DFT results

ThRhPd2 (space group P42/mmc) by r²SCAN => E_form -0.90 eV atom⁻¹
1T-PtSe2 (space group P-3m1) by HSE06+D3 => E_form -0.46 eV atom⁻¹
BaAlSiH (space group P3m1) by r²SCAN => E_form -0.55 eV atom⁻¹
lithium copper mercury sulfide LiCuHgS2 (space group P3m1) by r²SCAN => E_form -0.57 eV atom⁻¹